Calculated properties

We ran HSE06+D3 on Br3Cl in Amm2 and found that its HSE06 maximum zone-center phonon frequency without the non-analytical term correction is 255 cm^-1.